First-principles data

[hybrid DFT (HSE06)] InGaYP3 in P63mc: electron effective mass = 0.12 m_e
[BEEF-vdW] NiIn in No. 194: density of states within about 0.4 eV of the Fermi level = 0.611 states/eV per atom